We ran RPBE on the (11-21) surface of h-ZrRuP (P-62m) (remark: on the ZrP side of (11−21), nearest to Zr) and found that its energy of N2's fragments side by side in RPBE is -1.12 eV. We ran RPBE on the orthorhombic La-Rh-Ga compound La2RhGa(001) surface (Amm2) (remark: on the second side of (001), nearest to Ga) and found that its energy of N2's fragments side by side in RPBE is -1.91 eV. When the (010) surface plane of orthorhombic tungsten boride (W7B2) (Cmmm) is calculated with RPBE (remark: on (010), nearest to B), the energy of N2's fragments side by side in RPBE is -1.23 eV. When the orthorhombic La-Ru-Al compound La2Ru2Al(010) surface (Cmce) is calculated with RPBE, the energy of N2's fragments side by side in RPBE is -0.88 eV.